Calculated properties

SnAgU (P63/mmc, No. 194) | HSE06 | computed bandgap energy: 0.00 eV